Calculated properties

[LAK on r²SCAN geometries] non-crystalline InGaZnO4, Ga atom (bonded to 4 O; 3.29 Å from the defect) at an O vacancy holding one H (charge -1; as H on metal; the missing O was bonded to 2 In, 1 Ga and 1 Zn; nearest metals In at 1.6 Å, In at 2.0 Å, Zn at 2.2 Å, Ga at 3.3 Å and Ga at 3.4 Å) (remark: such values missed their lab check; a learned potential made the glass; metals trap two of the electrons, and in HSE06 such forms are almost never as stable as charge +1): quadrupole coupling C_Q of ⁷¹Ga = -11.7 MHz
[r²SCAN] non-crystalline Ga2O3, Ga atom (bonded to 4 O at 1.85 to 1.88 Å) (the higher in coupling of 2 such), defect-free, quenched sample 4 (remark: such values missed their lab check; a learned potential made the glass): quadrupole coupling C_Q of ⁷¹Ga = 35.1 MHz, field-gradient asymmetry η = 0.19
[r²SCAN] In-Ga-Zn oxide (amorphous, 1:3:2 metal atomic ratio), Ga atom (bonded to 5 O at 1.85 to 2.07 Å), defect-free, quenched sample 7 (remark: such values missed their lab check; a learned potential made the glass): quadrupole coupling C_Q of ⁷¹Ga = 5.5 MHz, field-gradient asymmetry η = 0.85
[LAK on r²SCAN geometries] In-Ga-Zn oxide (amorphous, 2:1:1 metal atomic ratio), Ga atom (neighbours O at 1.83, 1.86 and 1.95 Å; H at 1.57 Å; nearest metal In at 3.02 Å; 1.57 Å from the defect) at interstitial H (charge -1; as H on metal; nearest metals Ga at 1.6 Å, Zn at 2.4 Å, In at 2.7 Å, In at 3.3 Å and In at 3.3 Å) (remark: such values missed their lab check; a learned potential made the glass; usually not the lowest form at this charge): quadrupole coupling C_Q of ⁷¹Ga = -27.6 MHz, field-gradient asymmetry η = 0.75